Calculated properties

When a Ga atom (bonded to 4 O at 1.82 to 1.87 Å) (the higher in coupling of 2 such) in amorphous GaZnO_x (Ga/Zn = 5/1) (defect-free, quenched sample 7) is calculated with LAK on r2SCAN geometries (remark: such values missed their lab check; a learned potential made the glass), the ⁷¹Ga QCC (C_Q) is 18.3 MHz.
We ran r2SCAN+rVV10 on the reaction Cl(g) + H* → HCl(g) (abstraction by a radical) at a surface C atom on H-covered diamond(110) (1.07 nm² cell) (remark: not checked against measurements) and found that its net reaction energy including product desorption, from separated reactants to separated products is -0.42 eV.
We ran r²SCAN on S at a vacancy trap on the Ti sublattice of titanium monosilicide [Pnma, No. 62] (S next to 1 Si and 4 Ti, host Si displaced off the lattice sites) and found that its Bader charge on S is -1.32 e and its S Bader volume is 19.2 Å3.
When an In atom (bonded to 5 O; 3.54 Å from the defect) at interstitial H (charge -1; as H on metal; nearest metals Ga at 1.7 Å, Zn at 1.7 Å, Ga at 2.4 Å, In at 2.9 Å and In at 2.9 Å) in amorphous InGaZnO_x (In/Ga/Zn molar ratio 3/2/1) is calculated with r²SCAN (remark: not checked against measurements; a learned potential made the glass; usually not the lowest form at this charge; without the cell's charged background, about 0.2 eV higher per unit of positive charge; with the core hole its sign may differ), the In 1s XPS binding energy shift (initial-state approximation) referenced to the mean of all In sites in the defect-free film is 0.14 eV and the initial-state In 1s core-level binding energy shift relative to the same atom in the defect-free structure is 0.08 eV.
We ran LAK on r2SCAN geometries on an O atom (bonded to 1 Ga and 2 Zn; 3.97 Å from the defect) at an O vacancy holding one H (charge -1; as H on metal; the missing O was bonded to 1 In, 1 Ga and 1 Zn; nearest metals Ga at 1.6 Å, Zn at 1.7 Å, In at 2.5 Å, Zn at 3.2 Å and Ga at 3.2 Å) in amorphous In-Ga-Zn oxide (In:Ga:Zn = 1:2:1) (remark: such values missed their lab check; a learned potential made the glass; metals trap two of the electrons, and in HSE06 such forms are almost never as stable as charge +1) and found that its ¹⁷O QCC (C_Q) is 4.80 MHz.
We ran HSE on interstitial O in the Al2O3/Si(001) interface region (1.9 Å into the Si from interface 2, the lower (001) face of Si against Al2O3, bonded to 2 Si at charge 0, bonded to 2 Si at charge -2) (remark: one site in one model; includes a wider rearrangement of the stack; its rebonding leaves an atom further out short of a bond; not converged with the cell's size; its depth differs with its charge; this method missed its lab check; includes rebonding) and found that its configuration-coordinate difference ΔQ between the 0 and -2 charge states is 16.4 amu^½ Å.
When an In dangling bond with two P and one O back bonds near the interface between Al2O3 and In-terminated InP(001) (0.4 Å into the InP from interface 2, the lower cation-terminated (001) face of InP against Al2O3, total charge 0, reaction: In• + HCl → In-Cl + H) is calculated with r²SCAN (remark: one path at one site in one model; the released atom ends up bonded, not free; may include a change elsewhere in the stack; only H's modes are counted; not checked against measurements), the zero-point vibrational energy (ZPVE) correction to the forward barrier height, with H is -0.113 eV, the change in forward barrier height due to zero-point energy, deuterated is -0.080 eV, the zero-point shift of the backward barrier, protium is -0.141 eV, the zero-point shift of the backward barrier, ²H is -0.100 eV, the zero-point vibrational energy (ZPVE) correction to the energy of reaction, with H is 0.028 eV and the reaction ZPE change, products minus reactants, with D is 0.020 eV.
We ran r²SCAN on magnesium substituting for niobium in diniobium nitride [P-31m, No. 162] (remark: not checked against measurements) and found that its solution energy of Mg relative to bulk Mg and bulk Nb is 1.14 eV.
When SiCl3I* → SiCl3* + I* on the Mo/Si-terminated (110) surface of tetragonal MoSi2 is calculated with r2SCAN+rVV10//rev-vdW-DF2 (remark: not checked against measurements), the ΔE_rxn (species adsorbed separately) is -0.49 eV.
When the reaction Ni(Cp)* → Ni(cyclo[CCHCHCHCH])* + H* on Al-terminated Ni2Al3(10-11) is calculated with rev-vdW-DF2 (remark: this method puts whole depositions too far uphill), the ΔE_rxn (species adsorbed separately) is 0.26 eV.
We ran DD-RSH-CAM on bromine substituting for tellurium in zinc telluride (remark: this method missed its lab check) and found that its highest stable defect charge state is 1 e and its lowest stable charge state q is -1 e.
We ran HSE06-D3(BJ)//r2SCAN+rVV10 on the ligand transfer F* + SiCl2(CH3)2 → Cl* + SiFCl(CH3)2, which hands Cl to a top Pb atom (originally bonded to 7 F) on (111)-oriented β-PbF2 surface (1.35 nm² cell) (remark: not checked against measurements; may include a rearrangement of the surface) and found that its E(separated products) − E(most strongly bound state found) is 0.77 eV.
When the calcium–gallium complex (Ca_{Ga}–Ga_{i}) in β-gallium(III) oxide [C2/m, No. 12] (in its lowest form at each charge) is calculated with r²SCAN (remark: one charge would lose its carrier to a band; not checked against measurements), the (0/+2) CTL above the VBM is 3.10 eV, the pressure coefficient of ε(+2/0) − EV is 42 meV/GPa and the pressure coefficient of EC − ε(+2/0) is 3 meV/GPa.
When an O atom (bonded to 2 In and 1 Ga at 1.82 to 2.20 Å) in amorphous In-Ga-Zn oxide (In:Ga:Zn = 3:1:1) (defect-free, quenched sample 6) is calculated with r2SCAN with semicore states (remark: such values missed their lab check; a learned potential made the glass), the ¹⁷O QCC (C_Q) is 4.79 MHz.
We ran ωB97M-V//ωB97X-D3(BJ) on the protolytic elimination of HCl from SnCl4 + PH3 to form Sn(PH2)Cl3 in the gas phase (remark: this method missed its lab check on activation energies) and found that its ΔH‡ (298 K, singlet path, vs. separated reactants) is 121.3 kJ/mol.
We ran RPBE-D3//r2SCAN+rVV10 on MoO2Cl2 adsorbed on a free monolayer of MoSe2 (coverage 0.66 per nm², intact) (remark: not checked against measurements) and found that its adsorption energy (negative if bound) is -0.53 eV.
We ran PBEsol ΔSCF on r2SCAN geometries on an Al atom (bonded to 1 F at 1.90 Å and 8 Ti at 2.65 to 3.16 Å; bonded to the added F; 4.1 Å into the electrode from the electrode's outer plane) at interstitial F (4.1 Å into the electrode from the electrode's outer plane) in a stack of monoclinic HfO2(001) between Ti3AlC(001) electrodes (remark: atoms' shifts narrowly missed their lab check; one small model of the interface; the stack's own moments are left out) and found that its Al 2p CEBE (zero at EF, scale calibrated to one measured line) is 73.06 eV.
We ran r2SCAN+rVV10 on the band of the antisymmetric Al-N stretch of NH bonded to three Al (2 modes per cell) at the reacting site before the step O-H* + MoO2Cl2 → O-MoO2Cl* + HCl on saturated AlN(10-10) with one Al–OH bond per topmost Al and one N–H bond per topmost N (0.9 nm² cell) and found that its mean bond distance of the stretching bonds is 1.887 Å and its longitudinal interatomic force constant (Cartesian IFC) of the bond is 9.6 eV/Å².
We ran HSE on the boron–selenium complex (B_{Si}–Se_{Si}) in silicon (charge 0, spin 1/2, about Cs symmetry, nucleus: Si with 4 Si at 2.36 Å, 5.85 Å from the atom with the most spin, mean of 4 alike) (remark: probably depends on the cell's size) and found that its local spin population from Voronoi analysis is 0.006 electrons, its integrated s spin density inside the atomic PAW sphere is 0.002 electrons and its site-projected net spin of p character (PAW sphere) is 0.001 electrons.
When O adatom on Ir(111) with 2.5 Me-amd per nm² preadsorbed (1.61 nm² cell, Me-amd: N,N'-dimethylacetamidinate) is calculated with r2SCAN+rVV10//rev-vdW-DF2 (remark: the same calculation in rev-vdW-DF2 missed its lab check on clean surfaces; the clean surface's cell may differ in width), the change in adsorption energy relative to the clean surface (positive = weaker binding) is -0.05 eV.
When Ga on Zr's site next to Si on Zr's site in monoclinic ZrO2 [P21/c] (charge -1, C1 symmetry, local vibrational mode: the 2nd highest of 3) is calculated with r²SCAN (remark: its lab check passed, but had no case like this), the wave number within the harmonic approximation is 869 cm-1 and the harmonic LVM frequency ω with ³⁰Si instead of ²⁸Si as the defect Si atom is 861 cm-1.
When monoclinic (P21/c) Hf0.5Zr0.5O2 where La occupies 6.25% of the cation sites and Cl occupies 3.12% of the anion sites (stress-free, one quasi-random Hf15Zr15La2O62Cl2 cell) is calculated with GGA-PBEsol, the average clamped static dielectric constant is 20.6, the smallest principal component of the clamped static dielectric tensor is 17.4, the second-largest principal static permittivity at constant strain is 21.6 and the largest eigenvalue of the static dielectric tensor at fixed strain is 22.8.
When the indium–fluorine complex (In_{Ga}–F_{i}) in gallium nitride (charge 0, spin 1/2, about C1 symmetry, nucleus: Ga with 4 N at 1.90 to 1.93 Å, 1.9 Å from the atom with the most spin) is calculated with r2SCAN on HSE06 geometries (remark: this charge is never the stable one; the sign means little, as η is near 1), the e²qQ/h for ⁶⁹Ga is 14.5 MHz.
We ran G0W0@ωB97X-D3(BJ)//ωB97X-D3(BJ) on gaseous SiPhCl2 (name: dichloro(phenyl)silicon) (remark: not checked against measurements) and found that its electron binding energy of occupied level 1, numbered downward from the highest with degenerate levels taken together is 8.3 eV, its electron binding energy of occupied level 2, numbered downward from the highest with degenerate levels taken together is 9.6 eV, its electron binding energy of occupied level 3, numbered downward from the highest with degenerate levels taken together is 9.9 eV, its electron binding energy of occupied level 4, numbered downward from the highest with degenerate levels taken together is 11.5 eV, its electron binding energy of occupied level 5, numbered downward from the highest with degenerate levels taken together is 11.8 eV and its electron binding energy of occupied level 6, numbered downward from the highest with degenerate levels taken together is 11.8 eV.
When iridium diffusion via vacancies in titanium disilicide [Cmcm, No. 63] (on Si's site, paired with a vacancy of Si, axes a < c < b) is calculated with PBEsol on r2SCAN geometries (remark: the same calculation in r2SCAN missed its lab check), the activation energy of diffusion at a fixed vacancy concentration is 1.38 eV.
We ran HSE on Al on Ge's site next to a vacancy of O in rutile GeO2 [P42/mnm] (charge 0, spin 1/2, about C2v symmetry, nucleus: Ge with 6 O at 1.87 to 1.91 Å, 3.42 Å from the atom with the most spin, mean of 4 alike) (remark: this charge is never the stable one) and found that its ⁷³Ge quadrupolar coupling constant is 16.1 MHz, its asymmetry parameter η is 0.35, its local spin population from Voronoi analysis is 0.005 electrons, its integrated s spin density inside the atomic PAW sphere is 0.003 electrons, its site-projected net spin of p character (PAW sphere) is 0.002 electrons and its d-orbital spin population in the atom's PAW sphere is 0.001 electrons.
We ran r²SCAN on an In atom (bonded to 4 O and 1 H; to 5 O without the defect; 1.95 Å from the defect) at an O vacancy holding one H (charge +1; as H on metal; the missing O was bonded to 2 In and 1 Ga; nearest metals In at 1.9 Å, In at 2.1 Å, Ga at 2.8 Å, Zn at 3.3 Å and Ga at 3.4 Å) in amorphous InGaZnO_x (In/Ga/Zn molar ratio 1/3/2) (remark: not checked against measurements; a learned potential made the glass; without the cell's charged background, about 0.2 eV higher per unit of positive charge; with the core hole its sign may differ) and found that its In 1s XPS binding energy shift (initial-state approximation) referenced to the mean of all In sites in the defect-free film is 0.50 eV and its initial-state In 1s core-level binding energy shift relative to the same atom in the defect-free structure is 0.69 eV.
When a near-interface Ga dangling bond backed by three As, Al2O3 on In0.5Ga0.5As(110) (0.8 Å into the In0.5Ga0.5As from interface 2, the lower (110) face of In0.5Ga0.5As against Al2O3, total charge 0, reaction: Ga-H → bare Ga + H in a nearby bond) is calculated with r2SCAN + transition-state theory with a kT/h prefactor (remark: one path at one site in one model; the bonds that change differ from those named; the products have a lower arrangement; not checked against measurements), the log10(k_reverse [s⁻¹]) at 125 °C, incl. ZPE is 9.0 and the log10(k_reverse [s⁻¹]) at 400 °C, incl. ZPE is 10.8.
We ran r2SCAN+rVV10 on bilayer MoSSe along the AbA BcB → AbA CaC sliding path (bottom layer S-Mo-Se, top layer Se-Mo-S, read upward) (under a vertical pressure of 1 GPa, sites lettered from the bottom, anions in capitals) (remark: this method missed its lab check) and found that its shear domain wall width (Frenkel-Kontorova model) is 3.63 nm.
We ran r²SCAN on a Zn atom (neighbours O at 1.97, 2.04, 2.06 and 2.37 Å; H at 1.78 Å; nearest metal Zn at 2.98 Å; 1.78 Å from the defect) at an O vacancy holding two H (charge +2; as one H on metal and a hydroxyl; the missing O was bonded to 2 In and 2 Zn; nearest metals In at 1.9 Å, Zn at 2.1 Å, Zn at 2.2 Å, Ga at 3.1 Å and In at 3.2 Å) in amorphous InGaZnO_x (In/Ga/Zn molar ratio 1/1/4) (remark: such values missed their lab check; a learned potential made the glass) and found that its C_Q(⁶⁷Zn) is 8.0 MHz and its electric field gradient asymmetry parameter is 0.78.
When the reaction Si-O + HBr → Si-Br + H-O of one molecule with one Si-O bond in BPSG with an atomic ratio B:P:Si = 3:2:14 (modeled as Si28B6P4O75) (at one 1.6 Å bond picked for a low product, with the attacked Si bonded to 4 O, and the leaving O to 1 B and 1 Si at an angle of 140° to the bond, with the molecule beside it, before it reacts) is calculated with r2SCAN+rVV10 (remark: the glass is a bond-switching model), the Si(attacked)–O(leaving) distance is 1.60 Å, the d(Si–Br) between the attacked atom and the Br from the molecule is 4.33 Å, the interatomic distance between the reacting molecule's Br and the migrating H is 1.42 Å and the d(O_leaving–H_transferred) is 2.86 Å.
We ran PBEsol ΔSCF on r2SCAN+rVV10 geometries on a C atom (bonded to 4 F) of intact adsorbed CF4 on fluorinated (001) surface of monoclinic HfO2 with a bridging F coverage of 7.6 nm⁻² (coverage 0.95 per nm²) (remark: its lab check passed, but had no case like this; one of several forms of this termination; the surface is metastable, as it has a lower form) and found that its EB(C 1s) (adsorbate-free surface E_vac = 0, calibrated to one experimental line) is 300.99 eV.